Calculations on Cr on Hf's site in monoclinic HfO2 (space group P21/c) (charge +1, spin 1/2, about C1 symmetry, nucleus: O with 1 Cr at 1.64 Å and 2 Hf at 2.40 to 2.52 Å, 1.64 Å from the atom with the most spin) with PBEsol on HSE06 geometries yield an isotropic ¹⁷O hyperfine constant A_iso of 5.20 MHz, a uniaxial hyperfine constant b of the oxygen-17 nucleus (A∥ = a + 2b) of -4.51 MHz, a CQ(¹⁷O) of 0.82 MHz and a spin-up minus spin-down electron count in the atom's Voronoi cell of -0.087 electrons.
Calculations on a nearest-neighbor As_Si–F_O pair in α-quartz silicon dioxide (charge +1, spin 1/2, about C1 symmetry, nucleus: O with 1 Si at 1.67 Å and 1 As at 1.71 Å, 1.71 Å from the atom with the most spin) with PBEsol on HSE06 geometries (remark: this charge is never the stable one) yield an isotropic ¹⁷O hyperfine constant A_iso of -25.7 MHz, a uniaxial hyperfine constant b of the oxygen-17 nucleus (A∥ = a + 2b) of -27.3 MHz, a CQ(¹⁷O) of -7.34 MHz and a spin-up minus spin-down electron count in the atom's Voronoi cell of 0.155 electrons.
With HSE06, we obtain for N_i in α-aluminium oxide (charge +1, spin 1, about C1 symmetry, nucleus: O with 4 Al at 1.87 to 1.99 Å, 2.47 Å from the atom with the most spin) (remark: a lower, rearranged state exists; the ground state is unsure) an isotropic ¹⁷O hyperfine constant A_iso of -8.81 MHz, a uniaxial hyperfine constant b of the oxygen-17 nucleus (A∥ = a + 2b) of -4.30 MHz, a CQ(¹⁷O) of 2.35 MHz, an asymmetry of the EFG tensor of 0.40, a spin-up minus spin-down electron count in the atom's Voronoi cell of 0.045 electrons and an atomic s spin population ρs (PAW sphere) of 0.002 electrons.
With r2SCAN on HSE06 geometries, we obtain for Tc on Ga's site in InGaZnO4 (space group P2/m) (Ga and Zn ordered in rows, charge +2, spin 1, about Cs symmetry, nucleus: O with 1 Tc at 1.94 Å and 3 In at 2.25 to 2.31 Å, 1.94 Å from the atom with the most spin) (remark: in a test radical the isotropic part was over 25% off the all-electron value) an isotropic ¹⁷O hyperfine constant A_iso of -6.76 MHz and a uniaxial hyperfine constant b of the oxygen-17 nucleus (A∥ = a + 2b) of 4.13 MHz.